Computed values

compound	system	theory	net spin on the atom (in its Voronoi cell) [electrons]
diamond cubic elemental silicon	cadmium substitutional, charge +1, spin 3/2, about Td symmetry, nucleus: Si with 4 Si at 2.33 to 2.36 Å, 3.89 Å from the atom with the most spin, mean of 12 alike	DD-PBE0 on HSE06 geometries	0.034